{"compound": "ε-Au3In", "system": "+2.25% biaxial strain in the (001) plane, other dimensions held", "method": "SOGGA", "remark": "doubtful", "energy relative to the unstrained cell [meV/atom]": 16.79}
{"compound": "HgZnSSe", "space_group": "R3m", "system": "+3% biaxial strain in the (0001) plane", "method": "Stillinger-Weber (force field)", "energy relative to the unstrained cell [meV/atom]": 15.26, "mean in-plane stress, positive in tension [GPa]": 3.425}
{"compound": "Bi2OS2", "space_group": "P4/nmm", "system": "-1.5% biaxial strain in the (001) plane", "method": "PET-MAD-S 1.6+D3(BJ) (machine-learned potential)", "energy relative to the unstrained cell [meV/atom]": 5.566, "mean in-plane stress, positive in tension [GPa]": -2.769}
{"compound": "cubic perovskite LaAlO3", "system": "-2% biaxial strain in the (001) plane", "method": "GGA-PBEsol", "energy relative to the unstrained cell [meV/atom]": 11.50, "mean in-plane stress, positive in tension [GPa]": -8.947}
{"compound": "Pt5Cu2Al7", "space_group": "Cmmm", "system": "-0.8% biaxial strain in the (001) plane", "method": "r²SCAN", "remark": "doubtful", "energy relative to the unstrained cell [meV/atom]": 1.145}
{"compound": "BaCuTiH6", "space_group": "F-43m", "system": "+1% uniaxial strain along [111], other dimensions held", "method": "PET-OMat-S (machine-learned potential)", "energy relative to the unstrained cell [meV/atom]": 0.376, "uniaxial stress, positive in tension [GPa]": 0.940}
{"compound": "Gd2Sn2O7", "space_group": "Fd-3m", "system": "+3.6% shear strain between [110] and [001]", "method": "SevenNet-l3i5 (machine-learned potential)", "energy relative to the unstrained cell [meV/atom]": 4.298, "shear stress [GPa]": 2.836}
{"compound": "MnNi10", "space_group": "C2/m", "system": "+1.2% uniaxial strain along [010]", "method": "SevenNet-0 (machine-learned potential)", "energy relative to the unstrained cell [meV/atom]": 0.664, "uniaxial stress, positive in tension [GPa]": 1.664}
{"compound": "Fe6GaTl", "space_group": "P4/mmm", "system": "+0.75% biaxial strain in the (001) plane", "method": "CHGNet 0.3.0 (machine-learned potential)", "remark": "doubtful: it relaxed to a cell whose proportions differ from the given one's by over 8%", "energy relative to the unstrained cell [meV/atom]": 0.275, "mean in-plane stress, positive in tension [GPa]": 0.359}
{"compound": "Ba2UZnO6", "space_group": "Fm-3m", "system": "+1.5% biaxial strain in the (001) plane", "method": "r²SCAN", "energy relative to the unstrained cell [meV/atom]": 3.052, "mean in-plane stress, positive in tension [GPa]": 2.118}
{"compound": "paraelectric BaAl2O4", "system": "-1.2% biaxial strain in the (0001) plane", "method": "MACE-MPA-0 (machine-learned potential)", "energy relative to the unstrained cell [meV/atom]": 2.580, "mean in-plane stress, positive in tension [GPa]": -2.261}
{"compound": "Cd3Zn5Se4Te4", "space_group": "R3m", "system": "-1.5% uniaxial strain along [0001]", "method": "r²SCAN", "energy relative to the unstrained cell [meV/atom]": 1.665, "uniaxial stress, positive in tension [GPa]": -1.165}